DFT results

- La₂Zn₃Al₆ (P6̄2m): r2SCAN La 5d projected DOS at the Fermi level (states/eV per La atom) 0.68, La 4f projected DOS at the Fermi level (states/eV per La atom) 0.053, Zn 3d projected DOS at the Fermi level (states/eV per Zn atom) 0.011, Al 3p projected DOS at the Fermi level (states/eV per Al atom) 0.16
- ordered Sr₀.₁₈₇₅Ca₀.₈₁₂₅ (Amm2): r2SCAN formation enthalpy -0.01 eV/atom
- Ca2IrN2 (I4/mmm): r2SCAN ε′(633 nm) 10, imaginary part of the dielectric constant at a wavelength of 633 nm 11
- TaFe4Al3 (P4/mmm): r2SCAN distance between the nearest iron and aluminum atoms 2.49 Å, distance between the nearest tantalum and iron atoms 2.61 Å
- UCrC₂ (Pnma): r2SCAN (remark: With all its spins parallel, the crystal lies 56 meV per spin above this order in r2SCAN, which is far less than in the model. So its spins don't follow the model, and none of these values can be relied on) Néel temperature 296 K, mean-field critical temperature 486 K, Curie–Weiss temperature -525 K, bandwidth of the spin-wave dispersion 232 meV, speed of the fastest magnons 72 km s⁻¹
- Tl₂InNpI₆ (R3): r2SCAN+U magnetic moment per atom 0.40 Bohr magnetons per atom
- Rb₂PbUTe₄ (P2/m): r2SCAN+rVV10 EFG V_zz (Pb) 4.43 ×10²¹ V/m², η of the EFG at Pb 0.45
- CdIrBr6 (C2/m): r2SCAN+rVV10 energy separation to the next valence band of the same spin 0.12 eV
- MgSO₃ (R3̄): r2SCAN shifted to the HSE06 gap optical absorption edge at 1 μm⁻¹ (direct transitions only) 6.46 eV, calculated E_onset − E_g 0.03 eV, optical absorption edge at 10 μm⁻¹ (direct transitions only) 6.78 eV, direct absorption coefficient at 589 nm 0.00 per μm, ideal solar cell efficiency for a 0.5 μm thick absorber with direct absorption only 0.0 %
- BaPt₂Sb₂ (C2/m): r2SCAN D_calc 10.5 g/cm^3
- Cs₃B₆H₁₂Se₄Br (P6₃mc): r2SCAN+SOC magnitude of the valence-band spin splitting 0.00 meV, spin splitting of the conduction band 4 meV
- Sr₂Ni₃PdAs₄ (P4̄m2): r2SCAN volume-normalized absorption cross section of a small nanosphere in water (400–700 nm) 28 μm²/μm³, volume-normalized absorption cross section of a small nanosphere in water (700–1350 nm) 6.6 μm²/μm³